First-principles data

## CdMnTe2 (space group I-42d)
DFT-PBEsol results
remark: not the ground state
max. atomic spin moment m_s: 4.230 Bohr magnetons
energy per atom referenced to the R3m structure: -9.40 meV atom⁻¹

## ordered Mg0.5Zn0.5O (space group Cm)
GLLB-SC results
conduction-band effective mass: 0.35 m0

## NaAlGa (space group P4/nmm)
SevenNet-l3i5 (machine-learned potential) results
atomic volume: 22 Å^3/atom

## rock salt lithium chloride, uniaxial ε_[001] = +1.6%, ε_⊥ = 0
HSE06@PBE results
calculated direct gap E_g,dir: 7.747 eV
experiment: unstrained LiCl (rock salt, Fm-3m): band gap = 9.4 eV (mostly low-temperature values)

## hafnium monosilicide (space group Cmmm)
DFT-PBE results
remark: without LO-TO splitting
top zone-centre optical mode: 311 cm^-1

## Hf3SiO8 (space group C2/m)
DFT-PBE results
calculated direct gap E_g,dir: 2.730 eV

## Pb2GeSn (space group P3m1), at 4 GPa
DFT-PBE results
atomic volume: 33 Å^3/atom

## monoclinic AlNbO4 (space group C2/m), +3.6% shear strain between [001] and [010]
DFT-PBEsol results
remark: doubtful
direction-averaged hole mass m_h (harmonic mean): 2.818 m0

## 2H-silicon carbide, +1.5% biaxial strain in (0001), no Poisson relaxation
PBE0@PBE results
calculated direct gap E_g,dir: 5.538 eV
experiment: unstrained SiC (cubic, F-43m): smallest direct gap = 6.0 eV (300 K)

## LaBiAl2O6 (space group P4_2/mcm), -2% equibiaxial strain in (001)
r2SCAN+D3(BJ) results
conduction-band effective mass: 0.44 m0

## beta-divanadium nitride, +0.5% uniaxial deformation along [11-20]
DFT-PBEsol results
atomic volume: 10 Å^3/atom

## SrSn2As2 (space group R-3m), -1.6% biaxial strain in the (0001) plane
HSE06+D3(BJ) results
calculated energy band gap: 0.0 eV

## D03 Fe3Ga
DFT (LDA) results
density of states within about 0.2 eV of the Fermi energy: 0.839 states/eV per atom
Fermi velocity averaged over the Fermi surface: 2.542 10⁵ m/s
spin polarization P close to the Fermi level: -40.98 %
max. atomic spin moment m_s: 2.400 Bohr magnetons
experiment: ordered moment = 2.18 μB (for Fe, 298 K, site D)

## Zr3TiN2 (space group Pm), +2.4% biaxial strain in the (010) plane
DFT-r2SCAN results
density of states within about 0.4 eV of the Fermi energy: 0.482 states/eV per atom

## ordered W0.5Mo0.5Te2 (space group P-6m2), at 1 gigapascals
optB88-vdW results
calculated direct gap E_g,dir: 0.917 eV

## BAlN2 (space group C2)
DFT-PBEsol results
remark: doubtful
direction-averaged hole mass m_h (harmonic mean): 0.982 m0